Calculated properties

## La2Ag6Al3 in #189
r²SCAN results
resistivity times mean free path along worst axis: 26.5 ×10⁻¹⁶ Ω m²

## Y3Ir2Al9 in #71
r²SCAN results
colour CIELAB (L*): 79
colour CIELAB (a*): 1
colour CIELAB (b*): 4
colour CIELAB (C*): 4

## Ca3IrIn3Ge2 in #189
r²SCAN results
permittivity at 633 nm (ε1): 6.1
permittivity at 633 nm (ε2): 20

## Ti4V2C3As3 in #15
r²SCAN results
mean Bader basin volume (Ti): 8.8 Å³
mean Bader basin volume (V): 9.1 Å³
mean Bader basin volume (C): 12.9 Å³
mean Bader basin volume (As): 20.2 Å³

## CaPd7Sb2 in #139
r²SCAN results
unscreened plasma energy of free electrons: 4.38 eV
least unscreened plasma energy over polarisations: 4.23 eV
plasmonic quality −ε1/ε2 at 633 nm: 0.20
sunlight absorbed by an opaque piece: 41 %
daylight through a 10 nm film: 26 %
width of hyperbolic range: 0.00 eV

## Sr2ZnBiSb in #11
r2SCAN+rVV10 results
plasma frequency: 0.48 eV
rms Fermi velocity: 2.86 ×10⁵ m/s
resistivity times mean free path: 634 ×10⁻¹⁶ Ω m²
lowest plasma frequency: 0.35 eV
highest plasma frequency: 0.63 eV
resistivity times mean free path along best axis: 393 ×10⁻¹⁶ Ω m²

## MgCoIn in #47
r²SCAN results
resistivity times mean free path along worst axis: 140 ×10⁻¹⁶ Ω m²

## BaAg2CuF6 in #14
r²SCAN results
elastic constant (C46): 6.8 GPa

## BaLaMnSe4 in #63
HSE06 results
calculated gap of one spin: 1.67 eV

## K5BrCl4 in #12
r2SCAN+rVV10 results
elastic constant (C44): 9.0 GPa
elastic constant (C55): 13.4 GPa
elastic constant (C66): 19.6 GPa
elastic constant (C15): -3.0 GPa
elastic constant (C25): -6.4 GPa
elastic constant (C35): 9.3 GPa

## La3Cu2Zn3 in #63
r²SCAN results
mean Bader charge (La): 1.20 e
mean Bader charge (Cu): -0.77 e
mean Bader charge (Zn): -0.69 e

## VFeNiRh in #47
r²SCAN results
states at the Fermi level: 0.43 per eV per atom

## Hf4CuGa3 in Pmm2
r²SCAN results
energy of formation: -0.5 eV/atom

## K2CdMnCl6 in Fm-3m
HSE06 results
calculated band gap: 3.4 eV

## Ca2Pd2In in Cmmm
r²SCAN results
reflectance (450 nm): 50 %
reflectance (550 nm): 57 %
reflectance (633 nm): 59 %
reflectance (650 nm): 59 %

## Ta2PtSe2S4 in #12
r2SCAN+rVV10 results
mean interband ε2 from 800 to 2500 nm: 3.2